DFT results

Within r²SCAN on HSE06 geometries, interstitial Ti in 4H-SiC in P63mc (4H polytype, charge +1, spin 3/2, about C3v symmetry) is found to have a net spin on all the C atoms of 0.76 electrons, a net spin on all the Si atoms of 0.75 electrons and a net spin on all the Ti atoms of 1.48 electrons.